r²SCAN+rVV10 run on amorphous HfO2, reaction Hf-O + CH3OH → Hf-OCH3 + H-O of one molecule with one Hf-O bond, at one 2.12 Å bond picked as typical, with the attacked Hf bonded to 6 O, and the leaving O to 4 Hf at angles of 89°, 102° and 137° to the bond (remark: a learned potential made the glass; other bonds change too; the molecule falls apart with no barrier) finished: ZPE correction to the reaction energy (from the gas-phase molecule and pristine glass) = 0.20 eV
PBE0-D3(BJ)//ωB97X-D3(BJ) run on the gas-phase dissociative electron attachment e⁻ + V(O)H3 → VH3 + O⁻ (remark: not checked against measurements) finished: 0 K thermochemical threshold energy = 4.48 eV
PBE0-D3(BJ) run on gas-phase reaction PH2(iPr) → PH3 + propene finished: magnitude of the imaginary vibrational frequency at the first-order saddle point = 1200 cm⁻¹, C-H distance of the breaking bond at the TS = 1.341 Å, P-C distance of the breaking bond at the TS = 2.598 Å, forming P-H bond length in the transition state = 1.723 Å
B2GP-PLYP-D3(BJ)//ωB97X-D3(BJ) run on the gas-phase dissociative electron attachment e⁻ + Ga(NMe2)2 → Ga(NMe2) + NMe2⁻ (remark: not checked against measurements) finished: 0 K thermochemical threshold energy = 0.61 eV
scalar-relativistic r²SCAN run on isolated system of one neutral calcium atom and one neutral germanium atom, lowest electronic state found, spin-unrestricted finished: ⟨S**2⟩ at r = 0.5 Å = 6.02, ⟨S**2⟩ at r = 0.6 Å = 6.01, ⟨S**2⟩ at r = 0.7 Å = 6.01, ⟨S**2⟩ at r = 0.8 Å = 6.01, ⟨S**2⟩ at r = 0.9 Å = 2.01, ⟨S**2⟩ at r = 1 Å = 0.00
RPBE run on alpha-Ti (P6₃/mmc), gold-vacancy complex (V(Ti)–Au(Ti)), in the lowest form on its migration path finished: local magnetic moment on the solute atom = 0.0 μ_B, defect-induced magnetic moment change ΔM = 0.0 μ_B
r²SCAN+rVV10 run on Sb6 cluster on Mo(110), unreacted with the surface (remark: this method missed its lab check) finished: energy of the heaped or upright form less the flat-lying form = 4.39 eV
LAK + Landauer transport run on the Σ39 (752)[-111] symmetric tilt grain boundary in CsCl-type IrAl (remark: the same calculation in r2SCAN missed its lab check on pure metals' clean boundaries; may not be converged) finished: area-specific resistance = 10.9 fΩ m², average probability of electron reflection = 75.5 %, area-normalized Landauer conductance = 0.06932 ×10¹⁵ S/m²
DD-r²SCAN run on α-quartz SiO₂, silicon vacancy (V(Si)), net spin 0 μB at charge 0 and 1 μB at charge -1, in a metastable form at charge -1 (remark: a lower electronic state was found; one charge is never the lowest (negative U); one vibration describes it poorly; such values missed their lab check) finished: mean number of phonons emitted (Huang–Rhys factor) on relaxing in charge state 0 from the charge -1 geometry = 57, ħω_eff, charge state q = 0, along the 0/-1 configuration coordinate = 75 meV, ħω_eff, charge state q = -1, along the 0/-1 configuration coordinate = 20 meV
transition-state theory with Eckart tunneling on r²SCAN-D4//ωB97X-D3(BJ) run on gas-phase reaction Ru(EtCp)2 + C6H5OH → Ru(OC6H5)(EtCp) + EtCpH, second reactant: a molecular model of a phenolic hydroxyl; surface modeled: an oxidised carbon mask, or a resist; EtCpH: 1-ethylcyclopentadiene (remark: not checked against measurements) finished: log10(k∞/cm³ molecule⁻¹ s⁻¹) at 100 °C = -37.7, log10(k∞/cm³ molecule⁻¹ s⁻¹) at 200 °C = -32.7, log10(k∞/cm³ molecule⁻¹ s⁻¹) at 300 °C = -29.7, log10(k∞/cm³ molecule⁻¹ s⁻¹) at 400 °C = -27.6
r²SCAN+rVV10 run on m-ZrO₂(1̄11), clean before modification, with 6.8 O nm⁻² converted to 2 F each, 1.33 nm² cell finished: ⟨q_Bader⟩, added F, CN_Zr = 1 = -0.66 e, average F–Zr distance for added F with 1 bonded Zr neighbours = 1.890 Å
DFT-r2SCAN run on gallium zinc oxide (amorphous, 5 Ga per 1 Zn), O atom (neighbours Ga at 1.86 Å (which has 5 O), Ga at 1.89 Å (5 O), Zn at 1.98 Å (5 O); 3.01 Å from the defect) at interstitial H (charge -1; as H on metal; nearest metals Ga at 1.6 Å, Ga at 2.4 Å, Ga at 2.9 Å, Ga at 3.0 Å and Zn at 3.1 Å) (remark: such values missed their lab check; a learned potential made the glass; usually not the lowest form at this charge) finished: ¹⁷O quadrupolar coupling constant C_Q = -2.90 MHz, electric-field-gradient (EFG) asymmetry η = 0.69
r²SCAN-D4//ωB97X-D3(BJ) run on the gas-phase dissociative ionization e⁻ + MnOBr → MnO + Br⁺ + 2 e⁻ (remark: not checked against measurements) finished: 0 K thermochemical threshold energy = 14.76 eV
transition-state theory on rev-vdW-DF2//r²SCAN+rVV10 run on bare (0001) face of ruthenium, reaction HfCp(NMe2)3 → C11H22HfN3* + H* (by C-H scission; HfCp(NMe2)3 = (cyclopentadienyl)tris(dimethylamido)hafnium) at a full inhibitor layer of thiophene (bound by thiophene → C4H4S*; 2.5 per nm²), 1.57 nm² cell, gas at 10 Pa (remark: not checked against measurements; assumes that the H is carried off; with estimated vibrations) finished: log10 of the net rate per site in s⁻¹ at 150 °C, ignoring competing reactions = -4.5, log10 of the net rate per site in s⁻¹ at 250 °C, ignoring competing reactions = -5.1, log10 of the net rate per site in s⁻¹ at 350 °C, ignoring competing reactions = -5.4
r²SCAN on r²SCAN+rVV10 geometries run on non-crystalline SiCN hydrogenated to 21 at.% H (cell formula Si₄₆N₃₂C₂₆H₂₈), one CO2 molecule, at one cell's bottleneck, centred 1.41 Å from the nearest atom of the undisturbed glass, closest contact C to H 1.91 Å (remark: not checked against measurements; the glass is a bond-switching model; for the intact gas, which may also react with the glass; the gas reacts beyond the saddle) finished: permeation energy barrier ΔE_perm (top of the easiest pathway through the glass, with the free gas as zero) = 2.49 eV, migration barrier from the lowest-energy site to the highest saddle point on the most favorable path through the glass = 1.63 eV
LC-ωPBE-D3(BJ)/SMD//B3LYP-D4 run on hydrolysis of the In–N bond in the InN cluster model In(OH)₂(H₂O)-NH₂ by H2O in aqueous solution, 3 further explicit waters, in pure water, hydrolysis (remark: this method missed its lab check; the change with temperature is unreliable; the metal has fewer neighbors than in many solids, so may react far more easily than its film; the metal may hold too few waters; ωB97M-V's barriers on metals are below measured ones) finished: log10 of the pseudo-first-order Eyring rate constant per bond in s⁻¹ at 80 °C in pure water = 5.2, log10 of the pseudo-first-order Eyring rate constant per bond in s⁻¹ at 160 °C in pure water = 5.0